The (11-20) surface of GaAlB2N4 (space group P3m1) (4.3 Å film) was studied in PBE0@PBE, where its IP equals 6.22 eV.
Within PBE, a (100)-oriented surface of Li2ScInO4 (lithium scandium indium oxide) (space group I-4m2) (slab thickness = 8.5 Å) is found to have an IP of 5.27 eV.
Within PBE, a 2D form of CrSiTe3 is found to have an IP of 5.00 eV.
Within LDA, the (100) surface of SiO2 (space group Pna21) (10.2 Å film) is found to have an IP of 7.23 eV. In experiments on SiO2 (amorphous), the ionisation energy is 9.4 eV.